DFT results

## Y6Bi3TeSe2 (C2/m), (010) surface, 6.4 Å film
r2SCAN+SOC results
density of electronic states g(E) within roughly 0.2 eV on either side of the Fermi level: 0.409 states/eV per atom

## Ca$_2$ZrPt$_3$Ge$_4$ (calcium zirconium platinum germanide) (P$\bar{4}$m2, tetragonal), neutral $\mathrm{V_{Pt}}$ (5-fold site), supercell size: 30 atoms
r2SCAN+SOC results
density of electronic states g(E) within roughly 0.4 eV on either side of the Fermi level: 0.420 states/eV per atom